DFT results

formula	system	method	remark	overall Bader (AIM) charge on the atoms of gas-phase origin at the TS geometry [e]	overall Bader (AIM) charge on the atoms of gas-phase origin with the products adsorbed on the surface [e]
amorphous SiO2 with 4.1 OH per nm²	etch step (*O)2SiF2 + H2S(g) → (*O)SiF2(SH) + *OH (H2S breaking the Si-O back bond; once the site has reacted with 1 HF), at the Si that starts bonded to F at 1.57, F at 1.58, O at 1.60 and O at 1.61 Å, whose 1.61 Å bond breaks, 1.45 nm² cell	r²SCAN+rVV10	one patch of a glass that a learned potential made; one site of one small amorphous model; the surface is metastable, as it has a lower form; charges from the smooth valence density	0.03	0.07